Relaxed structures from a DFT study of interstitial O near the interface of amorphous HfO2 on amorphous InGa3Zn2O8

They can include metastable forms and reference structures, such as a clean host or a free molecule. Learned potentials proposed many of the starting structures, and made any amorphous part.

A periodic cell (Ga30Hf40In10O161Zn20, charge -2), relaxed in HSE06:
261
Lattice="11 0 0 0 11 0 0 0 25.96" pbc="T T T"
O 6.264 8.424 0.028
Ga 0.823 4.879 0.174
O 0.603 1.345 0.36
Ga 1.783 9.35 0.564
O 4.348 0.018 0.656
O 4.389 5.87 0.654
O 0.504 8.046 0.822
O 3.436 8.506 0.902
Zn 4.808 1.931 1.017
O 10.241 5.851 0.965
In 9.728 2.425 1.098
O 7.688 9.986 1.321
Zn 7.284 0.835 1.737
O 1.789 5.472 1.681
O 7.113 5.751 1.792
Zn 7.041 7.934 1.786
In 9.747 9.808 1.83
O 0.967 10.361 1.926
Ga 1.388 1.253 2.117
O 3.134 2.002 2.143
Ga 4.493 9.755 2.067
O 6.315 2.483 2.228
Ga 0.509 6.751 2.274
O 8.972 7.769 2.318
O 0.561 2.965 2.391
In 3.491 6.701 2.449
O 9.34 0.865 2.511
Ga 8.88 5.628 2.537
O 8.97 3.729 2.611
Zn 2.556 3.8 2.661
Zn 5.951 4.381 2.678
O 5.224 8.038 2.858
O 5.733 10.981 3.045
O 1.735 7.838 3.102
O 4.178 4.795 3.341
O 3.268 10.184 3.359
O 10.584 5.784 3.569
Zn 4.017 0.977 3.66
Ga 1.495 9.622 3.716
Zn 7.811 2.702 3.769
Ga 0.081 4.012 3.872
O 10.294 9.597 3.936
O 1.196 0.704 4.099
O 8.148 6.095 4.283
In 10.133 0.706 4.537
In 9.078 7.943 4.51
Ga 6.731 10.664 4.518
O 1.826 4.128 4.554
Ga 5.521 7.895 4.696
O 7.156 8.913 4.675
O 6.508 3.741 4.78
O 3.383 6.718 4.825
O 8.047 0.98 4.954
O 10.216 2.882 5.051
Ga 3.373 4.921 5.143
O 3.726 1.894 5.262
Ga 7.201 5.238 5.569
O 1.587 9.215 5.556
O 5.949 6.547 5.834
O 4.402 8.803 5.896
In 1.979 1.129 6.05
Ga 2.743 7.908 6.036
O 5.942 0.262 6.068
Zn 5.147 2.881 6.054
O 10.797 0.182 6.544
O 9.779 7.823 6.457
Ga 7.561 1.068 6.831
Ga 10.541 3.27 6.831
O 4.12 4.451 6.763
Zn 0.105 9.193 6.785
Ga 4.788 10.216 7.007
O 8.129 4.974 7.125
O 10.701 5.03 7.215
O 1.095 2.428 7.401
O 6.442 2.401 7.444
O 3.149 10.94 7.423
Zn 5.768 7.393 7.536
O 9.152 2.2 7.568
Ga 9.278 6.434 7.591
O 2.151 7.3 7.676
O 8.313 10.693 7.874
O 5.919 9.296 8.068
Ga 9.993 0.54 8.204
Zn 1.037 5.754 8.302
O 7.654 7.271 8.341
In 7.821 3.58 8.717
Ga 4.28 4.65 8.706
O 0.614 9.78 8.676
Ga 7.664 9.109 8.776
O 4.634 6.552 8.894
Zn 5.45 1.769 9.013
Ga 2.413 10.325 9.011
Zn 1.955 2.465 9.134
O 3.864 2.885 9.101
O 10.417 6.793 9.139
O 6.082 4.509 9.543
Ga 2.911 7.255 9.462
O 2.458 5.341 9.63
O 3.551 9.003 9.581
O 9.998 0.875 9.997
O 7.201 1.947 9.988
Ga 10.916 8.666 10.021
O 9.118 9.095 10.012
O 4.811 0.339 10.055
O 2.189 0.719 10.138
In 6.458 6.45 10.242
O 9.091 4.149 10.262
O 6.582 8.711 10.451
O 0.891 3.062 10.611
Ga 9.735 5.829 10.602
Ga 4.982 9.631 10.634
O 1.451 7.782 10.658
Ga 8.381 0.877 10.928
Zn 0.619 0.51 11.156
O 8.295 6.736 11.194
Ga 1.843 4.443 11.371
In 3.962 1.607 11.528
Ga 8.118 8.639 11.631
Zn 6.797 2.978 11.707
O 3.592 3.779 11.736
O 0.131 5.34 11.686
O 5.104 6.6 11.837
O 0.158 9.608 11.838
In 10.176 3.179 11.972
O 8.147 10.497 12.087
O 8.413 2.076 12.386
O 4.632 9.414 12.389
O 5.826 1.365 12.489
Ga 1.151 8.072 12.55
Ga 4.644 5.015 12.562
O 10.917 1.288 12.777
O 2.764 0.841 12.994
O 6.239 4.201 13.03
O 2.193 6.416 12.981
Zn 9.934 10.543 13.137
Zn 5.732 7.988 13.175
O 1.309 3.683 13.253
O 7.627 8.149 13.33
O 10.608 7.385 13.394
Zn 3.511 10.14 13.7
O 9.71 4.28 13.773
Hf 0.321 5.522 13.835
Hf 7.096 0.986 14.048
Hf 1.418 1.857 14.09
O 2.068 8.692 14.144
O 4.303 5.277 14.423
Zn 8.897 7.371 14.547
O 8.773 10.863 14.655
Hf 3.153 6.947 14.77
O 4.904 7.996 14.948
O 5.565 2.174 14.979
Hf 5.822 4.143 15.087
O 0.52 0.029 15.157
O 8.251 2.302 15.29
O 6.007 10.706 15.291
O 1.665 5.639 15.427
O 2.796 2.325 15.569
O 0.077 2.472 15.589
O 7.39 5.2 15.63
O 10.108 5.989 15.607
O 3.281 10.542 15.583
Hf 9.201 4.097 15.795
Hf 9.791 0.939 16.004
O 7.923 8.009 16.147
Hf 1.496 9.57 16.141
Hf 4.473 1.02 16.219
Hf 6.118 8.942 16.427
O 2.62 7.718 16.648
O 10.943 8.188 16.72
Hf 1.709 3.067 17.138
O 5.42 4.123 17.091
O 10.935 4.209 17.135
Hf 0.661 6.294 17.077
O 10.009 10.479 17.443
O 5.447 7.28 17.563
O 5.876 1.292 17.672
O 8.429 4.364 17.718
Hf 9.083 8.586 17.736
O 9.441 1.932 17.84
Hf 6.832 5.693 17.818
O 3.434 2.009 17.949
O 4.877 9.807 17.931
O 7.416 9.768 17.924
O 2.106 10.162 17.913
O 2.158 4.874 18.046
Hf 3.632 8.164 18.439
O 0.955 1.801 18.498
O 8.219 6.937 18.691
Hf 5.235 2.944 18.815
Hf 9.981 3.727 18.915
O 10.728 5.85 18.93
O 1.621 7.588 19.021
Hf 6.361 0.022 19.241
Hf 10.037 0.515 19.182
Hf 2.62 0.57 19.332
O 6.079 4.839 19.478
O 10.099 8.53 19.548
O 3.806 6.541 19.694
O 6.861 2.171 19.825
Hf 1.734 5.684 19.915
O 4.57 1 20.022
O 3.208 9.503 20.11
O 8.341 10.876 20.115
O 0.717 10.874 20.177
O 0.68 3.954 20.328
O 8.811 4.613 20.296
O 9.815 2.149 20.434
Hf 9.428 6.589 20.443
O 4.17 3.523 20.465
Hf 0.919 8.852 20.519
O 6.114 9.83 20.969
O 2.305 1.697 21.129
Hf 4.691 5.41 21.207
Hf 7.53 3.362 21.29
O 0.363 6.87 21.278
O 8.019 7.756 21.335
Hf 0.489 2.35 21.53
O 2.605 5.648 21.742
Hf 8.086 9.696 21.804
Hf 4.328 9.124 21.875
O 10.247 9.526 21.949
Hf 4.159 2.081 22.011
O 6.58 4.986 22.025
O 5.259 7.263 22.044
O 2.236 8.507 22.161
O 4.176 0.037 22.536
O 6.171 2.221 22.523
O 9.095 5.793 22.503
O 8.634 2.893 22.931
O 4.186 4.039 22.932
Hf 7.214 6.738 22.981
O 0.397 3.514 23.139
Hf 1.583 6.827 23.068
O 0.403 0.97 23.234
O 7.211 8.756 23.516
O 8.657 10.803 23.504
Hf 10.636 10.19 23.757
Hf 9.591 4.436 23.897
O 3.12 1.759 24.038
O 0.27 8.237 23.982
O 4.255 9.002 24.006
Hf 7.067 2.243 24.409
O 3.073 6.429 24.356
O 0.268 5.829 24.521
O 5.77 6.007 24.48
Hf 3.896 10.916 24.577
O 6.064 0.359 24.667
Hf 1.225 2.228 24.66
Hf 4.103 4.551 24.824
O 8.426 6.562 24.794
O 1.912 10.31 24.982
O 7.991 3.949 25.089
Hf 7.475 10.003 25.161
Hf 4.598 7.508 25.345
O 5.393 3.054 25.427
Hf 10.14 7.38 25.414
O 10.628 3.524 25.541
O 2.283 3.87 25.459
O 9.575 9.439 25.523
O 8.202 1.31 25.881
Zn 7.09 5.452 25.876

A periodic cell (Ga30Hf40In10O160Zn20), relaxed in r2SCAN:
260
Lattice="11 0 0 0 11 0 0 0 25.96" pbc="T T T"
O 6.34 8.306 0.004
Ga 0.845 4.818 0.228
O 0.596 1.283 0.333
Ga 1.803 9.282 0.558
O 4.425 5.785 0.662
O 4.368 10.978 0.668
O 0.612 7.902 0.765
O 3.478 8.453 0.901
Zn 4.788 1.894 1.024
O 10.236 5.785 0.984
In 9.676 2.411 1.071
O 7.612 9.946 1.348
O 1.809 5.435 1.728
Zn 7.222 0.791 1.78
O 7.098 5.736 1.785
Zn 7.021 7.899 1.82
In 9.697 9.819 1.829
O 0.917 10.3 1.887
Ga 1.362 1.232 2.089
O 3.118 1.985 2.138
Ga 4.486 9.736 2.102
O 6.288 2.48 2.215
O 0.546 2.967 2.346
Ga 0.514 6.721 2.294
O 8.984 7.751 2.282
O 9.266 0.869 2.515
Ga 8.873 5.609 2.521
In 3.489 6.694 2.461
O 8.948 3.711 2.615
Zn 5.897 4.381 2.639
Zn 2.569 3.769 2.717
O 5.21 8.036 2.895
O 1.717 7.831 3.127
O 5.698 10.983 3.114
O 3.209 10.196 3.334
O 4.161 4.816 3.405
O 10.56 5.783 3.591
Zn 3.992 0.97 3.676
Zn 7.758 2.679 3.742
Ga 1.433 9.623 3.68
Ga 0.052 4 3.83
O 10.242 9.604 3.946
O 1.116 0.715 4.039
O 8.116 6.101 4.253
In 10.051 0.714 4.531
In 9.04 7.948 4.498
O 1.783 4.138 4.582
Ga 6.64 10.666 4.637
O 7.123 8.92 4.721
O 6.45 3.691 4.777
Ga 5.457 7.954 4.764
O 3.338 6.765 4.908
O 7.978 0.994 5.008
O 10.143 2.901 5.016
O 3.649 1.944 5.237
Ga 3.315 4.961 5.201
Ga 7.151 5.211 5.487
O 1.512 9.305 5.535
O 5.866 6.482 5.781
O 4.378 8.956 5.923
In 1.923 1.069 5.99
Zn 5.086 2.868 6.044
Ga 2.749 8.074 6.025
O 5.862 0.327 6.179
O 9.709 7.862 6.493
O 10.745 0.22 6.552
Ga 10.464 3.32 6.766
Zn 0.039 9.233 6.763
Ga 7.466 1.119 6.882
O 4.022 4.428 6.864
O 8.086 4.995 7.056
O 1.036 2.484 7.303
O 10.637 5.064 7.254
Ga 4.825 10.287 7.309
O 3.02 10.888 7.369
O 6.358 2.496 7.492
Zn 5.836 7.238 7.492
O 9.105 2.269 7.591
Ga 9.224 6.44 7.582
O 2.085 7.503 7.684
O 6.091 9.078 7.819
O 8.263 10.771 7.953
Ga 9.946 0.588 8.206
Zn 1.004 5.926 8.161
O 7.677 7.185 8.472
In 7.746 3.649 8.637
O 0.5 9.834 8.714
Ga 4.221 4.726 8.752
Ga 7.663 9.111 8.757
O 4.599 6.634 8.913
Zn 1.747 2.642 8.992
Ga 2.313 10.372 8.96
Zn 5.355 1.913 9.136
O 5.033 0.079 9.188
O 10.363 6.813 9.179
O 3.737 2.96 9.339
Ga 2.892 7.391 9.418
O 2.392 5.499 9.519
O 6.043 4.597 9.59
O 3.458 9.124 9.726
O 9.959 1.019 10.007
Ga 10.849 8.616 9.997
O 2.069 0.814 10.058
O 7.083 2.058 10.075
O 9.079 9.166 10.062
In 6.381 6.598 10.258
O 8.914 4.167 10.392
O 6.555 8.823 10.432
Ga 4.998 9.845 10.543
Ga 9.602 5.887 10.639
O 1.167 3.256 10.735
O 1.4 7.794 10.675
Ga 8.336 1.002 10.918
Zn 0.524 0.385 11.101
Ga 1.829 5.034 11.312
O 8.205 6.799 11.308
In 3.025 2.292 11.387
Zn 7.227 3.562 11.472
Ga 8.077 8.737 11.646
O 0.019 5.404 11.687
O 3.494 4.273 11.752
O 5.088 6.91 11.917
O 0.062 9.604 11.867
In 10.262 3.204 12.085
O 7.995 10.654 12.128
O 8.274 2.143 12.435
O 4.914 10.002 12.363
Ga 4.72 5.278 12.61
Ga 1.138 8.136 12.571
O 10.873 1.247 12.696
O 6.194 4.222 12.846
O 2.137 6.398 12.872
O 2.68 1.057 12.96
Zn 5.756 8.338 13.19
Zn 9.886 10.557 13.153
O 1.109 3.652 13.386
O 7.679 8.355 13.398
O 10.631 7.464 13.499
Zn 3.525 10.367 13.633
O 9.538 4.462 13.672
Hf 0.286 5.559 13.876
Hf 7.173 0.918 13.987
O 2.225 8.762 14.018
Hf 1.265 1.845 14.236
O 5.355 1.918 14.288
O 4.444 5.337 14.463
Zn 8.916 7.412 14.561
Hf 3.258 6.993 14.737
O 8.759 10.857 14.723
Hf 5.913 3.867 14.903
O 4.948 8.146 14.922
O 0.524 0.048 15.248
O 10.485 2.388 15.247
O 7.75 2.468 15.162
O 6.095 10.735 15.341
O 1.724 5.748 15.355
O 3.297 10.71 15.549
O 7.281 5.117 15.613
O 10.141 5.893 15.647
O 2.552 2.393 15.669
Hf 9.19 4 15.678
Hf 9.784 0.777 16.144
Hf 4.611 1.172 16.107
O 7.947 7.819 16.233
Hf 1.622 9.585 16.196
Hf 6.194 8.957 16.483
O 5.061 3.278 16.601
O 2.744 7.763 16.603
O 0.034 8.137 16.678
O 0.149 4.01 17.037
Hf 0.74 6.236 17.058
Hf 1.965 3.101 17.425
O 5.476 7.227 17.472
O 5.955 1.114 17.644
O 8.626 4.397 17.583
Hf 7.076 5.85 17.586
O 10.274 10.394 17.552
Hf 9.239 8.542 17.763
O 7.612 9.803 17.841
O 9.401 1.822 17.869
O 2.237 10.109 17.939
O 3.5 1.847 18.042
O 2.315 4.997 18.049
O 5.045 9.654 18.087
Hf 3.728 8.074 18.468
O 0.955 1.76 18.558
Hf 5.365 2.83 18.723
O 8.314 6.942 18.715
Hf 10.072 3.648 18.829
O 6.108 4.692 18.802
O 10.786 5.784 18.861
O 1.691 7.572 19.023
Hf 10.127 0.46 19.28
Hf 6.46 10.941 19.281
Hf 2.737 0.469 19.414
O 10.18 8.478 19.568
O 6.979 2.094 19.795
O 3.879 6.492 19.776
Hf 1.78 5.693 19.945
O 4.691 0.913 20.073
O 0.783 3.911 20.228
O 8.845 4.531 20.175
O 3.272 9.441 20.153
O 0.817 10.826 20.24
O 8.422 10.799 20.16
O 4.409 3.493 20.439
Hf 9.484 6.482 20.444
O 9.861 2.133 20.48
Hf 0.988 8.805 20.574
O 6.193 9.744 21.013
O 2.411 1.72 21.115
Hf 7.684 3.238 21.291
Hf 4.652 5.344 21.335
O 0.406 6.801 21.277
O 8.102 7.673 21.334
Hf 0.581 2.353 21.533
O 6.638 4.915 21.818
O 2.599 5.545 21.788
Hf 8.165 9.611 21.846
Hf 4.393 9.058 21.911
Hf 4.269 2.021 22.008
O 10.326 9.486 21.968
O 5.317 7.187 22.098
O 2.287 8.419 22.199
O 9.133 5.641 22.428
O 6.266 2.152 22.511
O 4.206 10.98 22.54
O 4.236 3.974 22.95
Hf 7.265 6.637 22.947
O 8.692 2.828 23.002
O 0.463 3.509 23.125
Hf 1.592 6.752 23.127
O 0.46 0.936 23.203
O 7.314 8.639 23.541
O 8.71 10.741 23.531
Hf 10.698 10.158 23.791
Hf 9.606 4.41 23.959
O 0.256 8.173 23.986
O 4.31 8.944 24.029
O 3.166 1.713 24.057
Hf 7.112 2.157 24.432
O 3.12 6.364 24.353
O 5.824 5.901 24.458
O 6.079 0.277 24.643
O 0.297 5.776 24.561
Hf 3.916 10.865 24.59
Hf 1.258 2.187 24.657
O 8.509 6.362 24.729
Hf 4.135 4.469 24.875
O 1.915 10.239 24.962
O 8.044 3.829 25.2
Hf 7.492 9.945 25.181
Hf 4.653 7.433 25.347
O 5.425 2.974 25.427
Hf 10.144 7.334 25.446
O 10.669 3.468 25.536
O 2.312 3.819 25.496
O 9.598 9.385 25.576
O 8.205 1.184 25.889
Zn 7.11 5.37 25.884
